Computed values

Formula, Space group, System, Theory, Remark, Result
fluorinated (1̄11) surface of monoclinic HfO₂ with 18.3 F atoms per nm², -, "reaction Hf(HCOO)* + 3 F* → Hf vacancy + HfF3(HCOO)(g) at a top Hf atom (originally bonded to already come out onto the surface, 6.3 Å from its site, and has 6 F), rebuilt surface, 1.31 nm² simulation cell", RPBE//r2SCAN+rVV10, "not checked against measurements; the surface has many rebuilt forms, and lower ones may exist; the surface is metastable, as it has a lower form", energy cost of releasing the etch product from the surface into the gas phase 0.65 eV
the gas-phase reaction IrHBr2 → IrBr + HBr, -, -, transition-state theory on PBE0-D3(BJ), not checked against measurements; the saddle lies below the separated products; spin-orbit coupling is treated only roughly, log10 of the high-pressure-limit rate constant in s⁻¹ at 200 °C -12.5; log10 of the high-pressure-limit rate constant in s⁻¹ at 300 °C -7.5; log10 of the high-pressure-limit rate constant in s⁻¹ at 400 °C -3.9
perovskite CaTiO3 with 2 Y for Ti and 1 O vacancy in 8 formula units, -, "lowest arrangement found, stress-free, space group P1, pseudocubic axes a ≤ b ≤ c", LDA, "the same calculation in r2SCAN+rVV10 missed its lab check; the cell is polar, so this may be a frozen ferroelectric's response", soft-mode frequency (E ∥ a) 276 cm-1; soft-mode frequency along the b axis 173 cm-1; soft-mode frequency along the c axis 78 cm-1; fraction of the a-axis ionic permittivity due to the soft mode 0.08; b-axis soft-mode contribution normalized to the b-axis ionic dielectric constant 0.07; soft-mode dielectric strength normalised to the sum over all polar phonons (E ∥ c) 0.08
"InGaZnO₄ (amorphous, low density, 5.53 g/cm³)", -, "Ga atom (bonded to 5 O; 3.60 Å from the defect) at interstitial H (charge -1; as H on metal; nearest metals Zn at 1.7 Å, In at 1.9 Å, Ga at 3.1 Å, Ga at 3.4 Å and Zn at 3.4 Å)", HSE06 on r2SCAN geometries, such values missed their lab check; a learned potential made the glass; usually not the lowest form at this charge, C_Q(⁷¹Ga) 8.6 MHz
CNH(ads) on IrSi(011) (b < a < c setting) with outermost Si layer, -, -, rev-vdW-DF2, -, minimum bond length from adsorbed-species carbon to surface iridium 2.00 Å; minimum bond length from adsorbed-species carbon to surface silicon 2.39 Å; minimum bond length from adsorbed-species nitrogen to surface silicon 1.88 Å; C–N bond length in the adsorbate 1.32 Å; N–H bond length in the adsorbate 1.03 Å
gas-phase dissociation V(O)Me → VMe + O, -, -, PBE0-D3(BJ)//ωB97X-D3(BJ), not checked against measurements, D_0 6.14 eV
MgO (magnesium oxide), #225, "carbon on the oxygen site (C_O), charge state +4, C relaxed off-center, resembling an interstitial–vacancy pair, free-carrier scattering neglected", HSE06 (partly with r2SCAN force constants) + T-matrix and Boltzmann transport, the same calculation in r2SCAN missed its lab check on dopants that give free carriers; the defect's scattering is probably a little low, defect concentration for a 10% reduction in lattice thermal conductivity at 300 K 1.3e+19 per cm³; defect concentration for a 50% reduction in lattice thermal conductivity at 300 K 1.7e+20 per cm³
formation of the PF₃⁻ fragment ion from gas-phase IrH(PF₃)₂⁻ by neutral loss of IrH(PF₃), -, -, ωB97M-V//ωB97X-D3(BJ), not checked against measurements, ΔE of dissociation at 0 K 4.42 eV
a-In–Ga–Zn–O with cation ratio In:Ga:Zn = 2:1:3, -, "H atom (neighbours Zn at 1.62 Å (which has 3 O), Zn at 1.74 Å (3 O); nearest O at 2.55 and 2.61 Å; H at 2.19 Å) at an O vacancy holding two H (charge 0; as two H on metals; the missing O was bonded to 1 In, 1 Ga and 2 Zn; nearest metals Ga at 1.9 Å, Zn at 2.1 Å, Zn at 2.1 Å, In at 2.4 Å and Zn at 3.3 Å)", LAK on r2SCAN geometries, "such values missed their lab check, which had only other elements; a learned potential made the glass", nuclear quadrupole coupling constant C_Q of ²H 0.082 MHz; asymmetry parameter η of the electric field gradient tensor 0.11
amorphous In-Zn-O with In:Zn = 5:1, -, "O atom (bonded to 4 In; 3.30 Å from the defect) at interstitial H (charge -1; as a hydroxyl; nearest metals In at 2.7 Å, In at 2.8 Å, In at 2.8 Å, In at 2.8 Å and In at 2.9 Å)", r2SCAN, "such values missed their lab check; a learned potential made the glass; metals trap two of the electrons, and in HSE06 such forms are almost never as stable as charge +1; includes a lasting rearrangement of the glass", oxygen-17 quadrupolar coupling C_Q 2.96 MHz; asymmetry parameter η of the electric field gradient tensor 0.81
gas-phase reaction CoCp(CO)2 → Co(CO)2 + Cp, -, -, a collision-limit estimate on ωB97M-V//PBE0-D3(BJ), "not checked against measurements; unsure, as CCSD(T) disagrees", log10 of an upper bound on the high-pressure rate constant in s⁻¹ at 200 °C -16.2; log10 of an upper bound on the high-pressure rate constant in s⁻¹ at 300 °C -9.9; log10 of an upper bound on the high-pressure rate constant in s⁻¹ at 400 °C -5.5
CaSi (calcium monosilicide), #63, calcium-on-silicon antisite defect (Ca_Si), PBEsol + dilute-defect thermodynamics, not checked against measurements, effective formation energy at 300 °C in the stoichiometric crystal 3.47 eV; effective formation energy at 300 °C with 0.2 at.% excess Ca 0.31 eV; effective formation energy at 300 °C with 0.2 at.% excess Si 5.41 eV
bare Mo(110) surface, -, "reaction Cl* + H* → HCl (ligand's removal by adsorbed hydrogen; following HCl → Cl* + H*), surface supercell of 1.12 nm²", r2SCAN+rVV10, -, "change in the reaction energy on including ZPE, with the products fully separated -0.03 eV"
interfacial W in the Cu(111)/Si₃N₄(0001) coincidence interface (beta polymorph of Si₃N₄), -, "area per solute 0.50 nm², supercell with 9:1 surface cells, rotation angle 0°, in-plane strains in Si₃N₄ of -0.3% and -0.3%", PBEsol, "the same calculation in r2SCAN missed its lab check; an idealized interface, with no sites tried inside the Si3N4; the conductor would break within itself first; the fracture surfaces are metastable; includes a transfer of charge that parted faces wouldn't have", "solute-induced change in the work of separation per solute atom in the Rice-Wang model, solute on the Si₃N₄ side after fracture (negative = embrittling) 0.08 eV"
Cl-covered Si(001)-2×1 with rebonded SB steps, -, "reaction SiH4(g) + Cl* → H* + SiH3Cl(g) (exchange with a surface group; the two bonds swap partners) at a surface Si atom that is rebonded to a step, 4.73 nm² cell", HSE06-D3(BJ)//r2SCAN+rVV10, not checked against measurements, "energy barrier measured from the adsorbed state 1.64 eV; apparent barrier referenced to separated reactants 1.31 eV; reverse barrier from the adsorbed products 1.46 eV; maximum uphill energy along the full pathway through desorption, from any state to any later one 1.64 eV"
monoclinic zirconium dioxide, #14, "carbon–vacancy defect pair (C_O–V_O), most favourable atomic arrangement for each defect charge", r2SCAN, not checked against measurements, "lowest diagonal component of the elastic dipole tensor in its principal axes, for charge state -2 and a Fermi level at the valence band edge (positive if it swells the crystal) 3.0 eV; middle principal elastic dipole moment at charge -2, Fermi level at VBM (sign convention: positive expands the crystal) 5.6 eV; elastic dipole tensor, max. principal value (q = -2, EF at VBM, > 0 for expansion) 15.3 eV"
a single Ta adatom on bare TaC(100), -, unreacted with the surface, RPBE, the same calculation in r2SCAN+rVV10 missed its lab check, Eb = E_slab + E_atom − E_slab+atom 4.49 eV
amorphous In-Zn-O with In:Zn = 1:5, -, "Zn atom (neighbours O at 1.89, 1.98 and 2.20 Å; H at 1.58 Å; nearest metal Zn at 2.56 Å; 1.58 Å from the defect) at an O vacancy holding two H (charge 0; as two H on metals; the missing O was bonded to 1 In and 3 Zn; nearest metals Zn at 2.0 Å, Zn at 2.1 Å, In at 2.4 Å, Zn at 2.6 Å and Zn at 2.6 Å)", r2SCAN ΔSCF, not checked against measurements; a learned potential made the glass, Zn 2p core-level binding energy shift relative to the Zn average in the defect-free film 0.34 eV
gaseous ReO2Me, -, name: methyldioxorhenium, ωB97M-V//ωB97X-D3(BJ), -, vertical IE 9.35 eV
amorphous In-Ga-Zn oxide (In:Ga:Zn = 4:2:3), -, "O atom (bonded to 2 In, 1 Ga and 1 Zn at 1.88 to 2.21 Å), defect-free, quenched sample 4", HSE06 on r2SCAN geometries, such values missed their lab check; a learned potential made the glass, oxygen-17 quadrupolar coupling C_Q -1.68 MHz
gas-phase ligand exchange Mo(N(CH3)2)4 + Al(CH3)2Cl → Mo(N(CH3)2)3Cl + Al(N(CH3)2)(CH3)2, -, -, collision-limit rate theory on ωB97M-V//ωB97X-D3(BJ), "not checked against measurements; no saddle was found, and the real rate may be far lower", log10 of the upper-bound bimolecular rate constant in cm³/(molecule·s) at 100 °C (high-pressure limit) -10.3; log10 of the upper-bound bimolecular rate constant in cm³/(molecule·s) at 200 °C (high-pressure limit) -10.1; log10 of the upper-bound bimolecular rate constant in cm³/(molecule·s) at 300 °C (high-pressure limit) -9.9; log10 of the upper-bound bimolecular rate constant in cm³/(molecule·s) at 400 °C (high-pressure limit) -9.8
diamond-cubic Ge, Fd-3m, "C on Ge's site next to interstitial F, in its lowest form at each charge", HSE06, -, "formation enthalpy change ΔHf of the defect (q = -1, EF = E_VBM) at -1.5% hydrostatic volumetric strain -143 meV; formation enthalpy change ΔHf of the defect (q = -1, EF = E_VBM) at +1.5% hydrostatic volumetric strain 136 meV; E_f(ε) − E_f(0) for charge state q = -1 with EF at the VBM, biaxial strain ε = -2% in the (001) plane, most favorable orientation -364 meV; E_f(ε) − E_f(0) for charge state q = -1 with EF at the VBM, biaxial strain ε = +2% in the (001) plane, most favorable orientation 33 meV; formation enthalpy change of the defect in charge state -1 with uniaxial loading along [110] to -1% strain, preferred orientation, Fermi energy at the valence-band edge -132 meV; formation enthalpy change of the defect in charge state -1 with uniaxial loading along [110] to +1% strain, preferred orientation, Fermi energy at the valence-band edge 7 meV"
Rh(C₂H₄)₂(ads) → Rh(C₂H₄)(ads) + C₂H₄(ads) on Rh(111), -, -, r2SCAN+rVV10//rev-vdW-DF2, this method puts whole depositions too far uphill; the slab's lower magnetic state isn't used, ΔrE for separately adsorbed species -0.08 eV
first intermediate on the Si–N cleavage pathway for H₂PO₄⁻ attack on the SiN_x model cluster Si(NHSiH₃)₂F-NHSiH₃ in water, -, "3 further explicit waters, etchant at 1 mol/L, associative path; at this point: adduct", B3LYP-D4/C-PCM, -, distance between the central Si and the leaving N 1.757 Å; new Si–O bond length 1.856 Å; ∠(new ligand–central atom–leaving group) 90 °
"Lu-Ta co-doped m-Hf₀.₅Zr₀.₅O₂ (P21/c), 3.12 cat% Lu and 3.12 cat% Ta", -, "zero external stress, random alloy modelled by one Hf₁₅Zr₁₅LuTaO₆₄ SQS", HSE06, -, average low-frequency dielectric constant at constant strain 18.2; lowest principal static dielectric constant at constant strain 15.3; intermediate principal component of the static permittivity tensor (clamped) 18.8; largest eigenvalue of the static dielectric tensor at fixed strain 20.6
gas-phase reaction Ta(NtBu)H(NEt2)2 → Ta(NtBu)(NEt2) + HNEt2, -, -, CCSD(T)//PBE0-D3(BJ), not checked against measurements, enthalpy change of the reaction at 298 K 322.1 kJ/mol
amorphous SiO2 with 4.1 OH per nm², -, "reaction O-H* + HfCp(NMe2)3 → O-Hf(C5H5)(NMe2)2* + HNMe2 (HfCp(NMe2)3 = (cyclopentadienyl)tris(dimethylamido)hafnium) at a full inhibitor layer of trimethoxy(propyl)silane (bound by Si(nPr)(OMe)3 + H* → SiC5H13O2* + CH4O; 2.8 per nm²), less one molecule per cell,, 1.45 nm² cell", optB88-vdW//r2SCAN+rVV10, "not checked against measurements; from a constrained structure, not a true saddle; one patch of a glass that a learned potential made; the slab has a lower form; the top may be a constrained point on the way into the layer", "transition-state energy referenced to the reactants at infinite separation -0.17 eV; inhibitor-induced shift in transition-state energy (inhibited minus uninhibited surface, each at its best site) 1.74 eV"
sinoite (disilicon dinitride oxide), -, "fluorine–nitrogen defect pair (F_O–N_O), charge 0, atom: N with 2 Si at 1.62 Å, part of the defect", PBEsol ΔSCF on r2SCAN geometries, such values missed their lab check, ΔBE(N 1s) vs. defect-free bulk -2.60 eV
CH₃Cl adsorbate on the Si termination of HfSi(210) (axis convention b < c < a), -, -, rev-vdW-DF2, this method missed its lab check, "surface binding energy of the adsorbate, Eb (negative if bound) -0.79 eV; E_form (ref. CH₄(g), HCl(g), H₂(g)) 0.05 eV"
amorphous Al2O3 with 7.2 OH per nm², -, "reaction OH* + BuCCH → C6H9* + H2O (BuCCH = 1-hexyne), 1.11 nm² cell, gas at 10 Pa", transition-state theory on optB88-vdW//r2SCAN+rVV10, r2SCAN+rVV10 missed its lab check on sticking probabilities; one patch of a glass that a learned potential made; the slab has a lower form, log10 of the back-reaction rate constant in s⁻¹ at 250 °C 12.6; log10 of the reactive sticking coefficient at 250 °C -14.7
B in place of one W atom in the top plane of the W(110) surface, -, -, rev-vdW-DF2, -, z(B) − z(top atoms of clean surface) -0.49 Å; displacement Δr of B from its nominal lattice site 0.79 Å; shortest B–W distance 2.27 Å; Bader net atomic charge Q(B) -0.76 e; maximum displacement of the host atoms 0.07 Å
wurtzite AlN with Sr on 25% of the cation sites and Hf on 25% of the cation sites, -, "stress-free, one quasi-random Al24Sr12Hf12N48 cell, single domain", r2SCAN+rVV10, not checked against measurements, stiffness coefficient C11 211 GPa; stiffness coefficient C12 115 GPa; stiffness coefficient C13 101 GPa; stiffness coefficient C33 158 GPa; stiffness coefficient C44 66 GPa